DFT results

Within GGA-PBEsol, S_W at the 1/2⟨111⟩ edge dislocation in tungsten in Im-3m (Burgers vector b = 1/2⟨111⟩, ξ = ⟨112⟩, glide on (110), linear defect density of 1 per 7.7 Å) is found to have a distance of its best site from the core's centre of 0.6 Å.
Interstitial Cl at the 1/2⟨110⟩ 60° dislocation in Ir in Fm-3m (Burgers vector 1/2⟨110⟩, line along ⟨110⟩, glide plane (111), one defect per 8.1 Å of line) was studied in GGA-PBEsol, where its distance of its best site from the core's centre equals 2.0 Å.